We ran DFT (r2SCAN) on an O atom (bonded to 1 Ga and 2 Zn; to 1 In, 1 Ga and 1 Zn without the defect; 2.42 Å from the defect) at interstitial H (charge -1; as H on metal; nearest metals In at 1.7 Å, Ga at 2.6 Å, Zn at 2.7 Å, Ga at 2.8 Å and Zn at 3.1 Å) in amorphous In-Ga-Zn oxide (In:Ga:Zn = 2:1:3) (remark: such values missed their lab check; a learned potential made the glass; usually not the lowest form at this charge; includes a lasting rearrangement of the glass) and found that its oxygen-17 quadrupolar coupling C_Q is 4.41 MHz and its EFG asymmetry parameter η is 0.66.
We ran HSE06 + Boltzmann transport with a constant mean free path on CaNi₂Si [P6₃/mmc] (r2SCAN lattice parameters and atomic positions) (remark: not checked against measurements) and found that its orbital contribution to the transverse MR ratio (3-axis avg., B·λ = 100 T·nm) is 1.7 %, its orbital contribution to the transverse MR ratio (3-axis avg., B·λ = 1000 T·nm) is 22 %, its three-axis-averaged longitudinal orbital magnetoresistance at Bλ = 100 T·nm is 0.92 % and its three-axis-averaged longitudinal orbital magnetoresistance at Bλ = 1000 T·nm is 9.7 %.
We ran r²SCAN-D4//ωB97X-D3(BJ) on the removal of one bromine atom from an isolated TaClBr₂ molecule to leave TaClBr (remark: not checked against measurements; a ground state's spin is unsure) and found that its BDE at 0 K is 4.17 eV.
We ran r²SCAN ΔSCF on r²SCAN+rVV10 geometries on a surface Ru atom (bonded to 9 Ru, and to N of the adsorbate; 0.1 Å above the adsorbate-free surface's top heavy atom; one of 3 alike) beside adsorbed atomic N on bare Ru(0001) surface (adsorbate coverage of 0.99 per nm²) and found that its Ru 3d5/2 core-level binding energy relative to E_F (calibrated against one experimental peak) is 279.97 eV, its Ru 3d5/2 core-level shift with respect to the substrate line is -0.02 eV, its initial-state part of BE(Ru 3d5/2) − BE(substrate Ru 3d5/2) is 0.01 eV and its ΔBE_final(Ru 3d5/2) vs. substrate peak is -0.03 eV.
When the process e⁻ + Ir(CO)(PF₃) → Ir(CO)⁻ + PF₃ (DEA, gas phase) is calculated with ωB97M-V//ωB97X-D3(BJ) (remark: not checked against measurements; unsure, as CCSD(T) disagrees; includes a large, rough spin-orbit shift), the thermochemical onset at 0 K is 0.94 eV.
We ran r²SCAN-D4//PBE0-D3(BJ) on the gas-phase reaction Cu(nacnac)(thf) → Cu(nacnac) + THF (nacnac: N,N'-dimethyl-2,4-pentanediiminato, thf: tetrahydrofuran) (remark: this method missed its lab check) and found that its bond strength as the dissociation enthalpy at T = 298 K is 47.7 kJ mol⁻¹.
When an ordered monolayer of the phosphonic acid C4H11O3P (R-PO(OH)2 → RPO3H* + ½ H2, R = butyl) on clean cobalt (0001) surface is calculated with BEEF-vdW on rev-vdW-DF2 geometries (remark: not checked against measurements; a small difference, which magnifies errors), the differential reaction energy per molecule from 3.17 to 3.81 molecules/nm² (negative = favorable) is -1.1 eV and the differential reaction energy per molecule from 3.81 to 4.76 molecules/nm² (negative = favorable) is -1.7 eV.
When gaseous ZrH3 (name: zirconium trihydride) is calculated with ωB97X-D3(BJ), the zero-point energy correction is 0.400 eV.
When Ca incorporated on the Ga sublattice (Ca(Ga)) in β-gallia (energetically preferred configuration in each charge state) is calculated with hybrid DFT (HSE06) (remark: the supercell may bias an open shell's anisotropy; it may have changed its form; not checked against measurements), the CTL (+1/0) referenced to the valence band edge, -2% in-plane biaxial strain on (001) is 0.370 eV.
When a (100)-oriented surface of scandium trialuminide [Pm3̄m] (L12 structure, 16.3 Å slab, relaxed in the 1×1 cell, cut between atomic planes 2.04 Å apart, with Al and Sc outermost on one side and Al on the other, on the side cut with Al outermost, for the Sc atom 2.09 Å below the outermost atom) is calculated with DFT (r2SCAN), the outward displacement from the ideal bulk position is 0.01 Å, the magnitude of the lateral shift from the unrelaxed bulk position is 0.00 Å, the Bader charge is 1.26 e and the shortest scandium-aluminum distance is 2.887 Å.
When a pair made of Ga incorporated on the Si sublattice and H in an interstitial position (Ga(Si)–Hᵢ) in α-quartz silicon dioxide [P3₂21] (net magnetization 1 μB (q = +1), 0 μB (q = 0)) is calculated with hybrid DFT (HSE06) (remark: from an extrapolated curve; such barriers missed their lab check, and real ones can be far lower), the E_b,p (classical, CC diagram, q = 0 before capture) is 0.17 eV and the Marcus barrier height for hole trapping at the defect with charge 0 is 0.20 eV.
We ran r²SCAN + Boltzmann transport on MnP-type NiSi(010) roughened by 0.75 monolayer of its own atoms on random lattice sites (mean of 2 samples, 114 Å² surface cell) (remark: this method missed its lab check on pure metals) and found that its diffuse scattering fraction 1 - p (0 for specular scattering) is 0.887, its one surface's contribution to (ρ − ρ_0)d in a thick film, averaged over all current directions is 19.23 μΩ cm nm, its surface-scattering contribution to the resistivity–thickness product per surface, thick-film limit, current along [100] is 15.02 μΩ cm nm and its surface-scattering contribution to the resistivity–thickness product per surface, thick-film limit, current along [001] is 23.45 μΩ cm nm.
When gaseous MoO2Cl2 (name: dichlorodioxomolybdenum) is calculated with ωB97X-D3(BJ), the Mo(center)–O(ligand) distance is 1.656 Å, the Mo(center)–Cl(ligand) distance is 2.243 Å, the angle subtended at Mo by two Cl atoms is 112 °, the smallest Cl–Mo–O valence angle is 109 °, the widest angle at molybdenum between Mo–Cl and Mo–O bonds is 110 ° and the angle subtended at Mo by two O atoms is 107 °.
When a Ga atom (with a share of the trapped electrons; neighbours O at 1.87, 1.88 and 1.97 Å; nearest metal Ga at 2.47 Å; 1.71 Å from the defect) at an O vacancy (charge 0; the missing O was bonded to 3 Ga; nearest metals Ga at 1.4 Å, Ga at 1.7 Å, Ga at 2.1 Å, Ga at 3.5 Å and Ga at 3.5 Å) in amorphous 1:3:2 indium-gallium-zinc oxide is calculated with LAK ΔSCF on r²SCAN geometries (remark: not checked against measurements; a learned potential made the glass), the Ga 2p XPS binding energy shift vs. the mean over Ga atoms in the defect-free film is -0.63 eV.
When pseudomorphic Al on Pd(111) is calculated with r²SCAN+rVV10 (remark: this method missed its lab check on wetting; the program warned about an electronic state; the slab's magnetism may be an artefact), the per-atom energy of deposited monolayer 1 relative to the unstrained bulk metal (negative if the film wets the substrate) is -1.07 eV, the energy change per atom on transferring metal from its unstrained bulk to monolayer 2 is -0.13 eV, the energy change per atom on transferring metal from its unstrained bulk to monolayer 3 is 0.06 eV, the change in surface energy on adding the first monolayer, relative to the bulk metal is -2.61 J/m², the adsorption energy per atom of the first monolayer, free-atom reference (positive = exothermic) is 4.81 eV and the subsurface burial energy of the first monolayer, per atom (negative if burial is favored) is -0.79 eV.
When the removal of one fluorine atom from an isolated ZrF(OH)₂ molecule to leave Zr(OH)₂ is calculated with PBE0-D3(BJ)//ωB97X-D3(BJ) (remark: not checked against measurements; a ground state's spin is unsure), the BDE at 0 K is 6.81 eV.